First-principles data

ordered Sn₀.₅Ge₀.₅ in C2/m, monoclinic by DFT (r2SCAN) (remark: doubtful) → mean Fermi velocity 9.159 10⁵ m/s
cubic ZrAl₃ by DFT-LDA (remark: doubtful) → mean Fermi velocity 7.057 10⁵ m/s
PtCo3 in Pm-3m by DFT (PBEsol) (remark: doubtful) → mean Fermi velocity 3.050 10⁵ m/s
AuAg in Pm3̄m, cubic by DFT (PBEsol) (remark: doubtful) → mean Fermi velocity 11.38 10⁵ m/s
Mo₂NiCo in P4/mmm, tetragonal, fixed Mo₂RhCo cell by DFT (PBEsol) (remark: doubtful) → mean Fermi velocity 3.243 10⁵ m/s
delta-NbN, under 1.5 GPa by hybrid DFT (HSE06) → mean Fermi velocity 10.39 10⁵ m/s
Ag₂NiAu in P4/mmm, tetragonal by hybrid DFT (HSE06) → mean Fermi velocity 7.114 10⁵ m/s
CaNi2Al in P4/mmm by DFT (PBEsol) (remark: doubtful) → mean Fermi velocity 4.001 10⁵ m/s
Ti₃Sn in Pm3̄m, cubic, (001) biaxial strain, ε = +1.6% by HSE12s → mean Fermi velocity 2.300 10⁵ m/s, energy relative to the unstrained cell 3.295 meV/atom, mean in-plane stress, positive in tension 2.012 GPa
CuSbTe₂ in Cmmm, orthorhombic by vdW-DF3-opt1 (remark: doubtful) → mean Fermi velocity 7.324 10⁵ m/s
BaSrRhGe in R3m, rhombohedral, (0001) biaxial strain, ε = -2% by DFT (r2SCAN) (remark: doubtful) → mean Fermi velocity 2.520 10⁵ m/s
L12 TiPt₃, -0.5% [001] uniaxial strain by DFT (PBEsol) → mean Fermi velocity 2.457 10⁵ m/s, energy relative to the unstrained cell 0.251 meV/atom, uniaxial stress, positive in tension -1.166 GPa
Rh₂CuAl in P2/m, monoclinic, fixed Ni₂CuAl cell by OFR2 (remark: doubtful) → mean Fermi velocity 4.934 10⁵ m/s
α-Ta₂C in P3̄m1, trigonal by hybrid DFT (HSE06) (remark: doubtful) → mean Fermi velocity 6.109 10⁵ m/s
AuVTe₂ in R3̄m, rhombohedral, under 15 GPa by DFT (PBEsol) (remark: doubtful) → mean Fermi velocity 2.873 10⁵ m/s
MnPtPd2 in P4/mmm by DFT (PBEsol) (remark: doubtful) → mean Fermi velocity 3.034 10⁵ m/s
ZnSbAs in P3m1 by DFT (PBEsol) (remark: doubtful) → mean Fermi velocity 9.346 10⁵ m/s
TaCu in Pm3̄m, cubic by DFT-LDA (remark: doubtful) → mean Fermi velocity 3.800 10⁵ m/s
BaNi₂Si in R3m, rhombohedral by r²SCAN+rVV10 (remark: doubtful) → mean Fermi velocity 3.531 10⁵ m/s
VAu in Pm3̄m, cubic by WC → mean Fermi velocity 4.090 10⁵ m/s, spin polarisation near the Fermi level 22.00 %, largest spin moment on one atom 1.871 μB
InBi in P4/mmm, tetragonal by DFT (r2SCAN) (remark: doubtful) → mean Fermi velocity 8.820 10⁵ m/s
Ni₃Fe in I4/mmm, tetragonal, fixed Ni₃Al cell by DFT (PBEsol) → mean Fermi velocity 2.407 10⁵ m/s, spin polarisation near the Fermi level -67.38 %, shear modulus (Hill average) 91.07 GPa, Young's modulus (Hill average) 235.7 GPa, elastic constant C11 271.9 GPa, elastic constant C12 117.5 GPa
FeAu in R-3m by rSCAN (remark: doubtful) → mean Fermi velocity 4.296 10⁵ m/s
Ag2AuSn in P3m1 by LAK (remark: doubtful) → mean Fermi velocity 10.93 10⁵ m/s
BaGe₂ in P6/mmm, hexagonal by r²SCAN+SOC (remark: doubtful) → mean Fermi velocity 5.108 10⁵ m/s
V₂MoNi in P4/mmm, tetragonal, under 3 GPa by v2-sregTM (remark: doubtful) → mean Fermi velocity 2.393 10⁵ m/s
CaIn2Sb in P4/mmm by hybrid DFT (HSE06) (remark: doubtful) → mean Fermi velocity 7.587 10⁵ m/s
WC-type ZrTe, under uniaxial strain of +3% in the [11̄00] direction, other dimensions fixed by v2-sregTM → mean Fermi velocity 2.526 10⁵ m/s
ZrPdHg₂ in P4/mmm, tetragonal by DFT-LDA (remark: doubtful) → mean Fermi velocity 3.861 10⁵ m/s
α-Mg, (0001) biaxial strain, ε = +1% by TPSS → mean Fermi velocity 10.13 10⁵ m/s
CuAg in Pmma, orthorhombic by DFT-LDA (remark: doubtful) → mean Fermi velocity 9.349 10⁵ m/s
CsCl-type CoSi in Pm-3m, +0.8% uniaxial strain along [001] by rSCAN → mean Fermi velocity 2.630 10⁵ m/s, spin polarisation near the Fermi level -64.06 %, largest spin moment on one atom 0.934 μB